Compound	Symmetry	Case	Theory	Remark	Result
β-MgMoO$_4$	-	Ti$_\text{Mo}$ center (site 1 of 2), 1 in every 4 substituted	mBJ	-	net spin moment of the cell 2 μB; largest spin moment on one atom 0.779 μB
MgFePd$_6$	P4/mmm, no. 123	Ag$_\text{Mg}$ center, 1 in every 4 substituted	hybrid DFT (HSE06)	doubtful	net spin moment of the cell 20.22 μB
Hg$_3$AsS$_4$Br	P6$_3$mc, no. 186	In$_\text{Hg}$ center, 1 in every 12 substituted	DFT (r2SCAN)	doubtful	net spin moment of the cell 0.111 μB; largest spin moment on one atom 0.029 μB
O1-NiO$_2$	P$\bar{3}$m1, no. 164	Zn$_\text{Ni}$ center, 16.7% Zn substitution	r2SCAN+D3(BJ)	-	net spin moment of the cell 2 μB; largest spin moment on one atom 0.274 μB
Ga$_4$B$_3$P$_7$	Cm, no. 8	neutral V$_\text{P}$ center (site 6 of 7), 42 atoms per supercell	rMS-RPBEl	-	net spin moment of the cell 1 μB; largest spin moment on one atom 0.294 μB
CuCNS	P6$_3$mc, no. 186	Ta$_\text{Cu}$ center, 1 in every 8 substituted	WC	doubtful: the moment doesn't fit the electron count, so bands are partly filled on this k-mesh	net spin moment of the cell 1.864 μB; largest spin moment on one atom 0.655 μB
Pb3SnO6	R-3	In substituting for Pb (site 1 of 2), 16.7% In	r2SCAN+rVV10	-	net spin moment of the cell 1 μB; largest spin moment on one atom 0.119 μB
BaSrCu$_2$S$_2$F$_2$	P4mm, no. 99	neutral V$_\text{Cu}$ center, 32 atoms per supercell	WC	doubtful	net spin moment of the cell 0.001 μB; largest spin moment on one atom 0.000 μB
trirutile MgBi$_2$O$_6$	-	Co$_\text{Mg}$ center, 1 in every 4 substituted	r2SCAN+rVV10	doubtful: the moment doesn't fit the electron count, so bands are partly filled on this k-mesh	net spin moment of the cell 3.294 μB; largest spin moment on one atom 2.766 μB
VSe$_2$	-	I$_\text{Se}$ center in a sheet, 12.5% I substitution	PBEsol+SOC	-	net spin moment of the cell 2.993 μB; largest spin moment on one atom 0.806 μB; largest orbital moment on one atom, in size 0.032 μB
VSnSe$_4$	-	S$_\text{Se}$ center (next to 2 Sn and 1 V) in a sheet, 4.17% S substitution	mBEEF	-	net spin moment of the cell 6.225 μB
antiperovskite Cr$_3$PtN	-	Sn$_\text{Pt}$ center, 14.3% Sn substitution	DFT (PBEsol)	doubtful: the cells may be in different spin or electronic states, so their differences needn't come from the stated change	net spin moment of the cell 2.878 μB
SrSnO$_3$	C222$_1$, no. 20	N$_\text{O}$ center (site 1 of 4), 1 in every 24 substituted	r2SCAN+D3(BJ)	-	net spin moment of the cell 1 μB; largest spin moment on one atom 0.687 μB
BaZrO$_3$	I4/mcm, no. 140	C$_\text{O}$ center (6-fold site), 4.17% C substitution	WC	-	net spin moment of the cell 2 μB; largest spin moment on one atom 1.147 μB
CuWO4	P21/c	Ta substituting for W, 1 in 4	r2SCAN+D3(BJ)	not the ground state	net spin moment of the cell 4.996 μB; largest spin moment on one atom 0.943 μB
TaIrSi	F-43m	As substituting for Si, 1 in 16	r2SCAN+D3(BJ)-ATM	doubtful: the moment doesn't fit the electron count, so bands are partly filled on this k-mesh	net spin moment of the cell 0.778 μB; largest spin moment on one atom 0.039 μB
CaCrF$_5$	C2/c, no. 15	O$_\text{F}$ center (site 2 of 3), 1 in every 20 substituted	r2SCAN+rVV10	-	net spin moment of the cell 11 μB; largest spin moment on one atom 2.519 μB
Pb$_7$Se$_3$Te$_4$	Cm, no. 8	neutral Te$_\text{Pb}$ center (site 7 of 7), 42 atoms per supercell	DFT-LDA	doubtful: the moment doesn't fit the electron count, so bands are partly filled on this k-mesh	net spin moment of the cell 1.72 μB; largest spin moment on one atom 0.698 μB
Mg$_2$Nb$_2$O$_7$	P$\bar{1}$, no. 2	neutral Mg$_\text{Nb}$ center (6-fold site), 44 atoms per supercell	DFT (PBEsol)	-	net spin moment of the cell 3 μB; largest spin moment on one atom 1.083 μB
Sc$_2$In$_3$N$_5$	R3m, no. 160	neutral V$_\text{Sc}$ center (site 2 of 2), 30 atoms per supercell	DFT-LDA	-	net spin moment of the cell 3 μB; largest spin moment on one atom 0.762 μB
chalcopyrite AgGaSe$_2$	-	Te$_\text{Ga}$ center, 25% Te substitution	r2SCAN+rVV10	-	net spin moment of the cell 1 μB; largest spin moment on one atom 0.278 μB
ferroelectric orthorhombic HfO$_2$	-	Y$_\text{Hf}$ center, 25% Y substitution	AM05	-	net spin moment of the cell 1 μB; largest spin moment on one atom 0.225 μB
Li$_2$PbF$_6$	R3, no. 146	neutral Li$_\text{i}$ center, 36 atoms per supercell	DFT (r2SCAN)	-	net spin moment of the cell 1 μB; largest spin moment on one atom 0.215 μB
ScAgSn$_2$Se$_4$	P2/m, no. 10	Mn$_\text{Ag}$ center, 1 in every 4 substituted	DFT (PBEsol)	doubtful: the moment doesn't fit the electron count, so bands are partly filled on this k-mesh	net spin moment of the cell 5.073 μB; largest spin moment on one atom 4.221 μB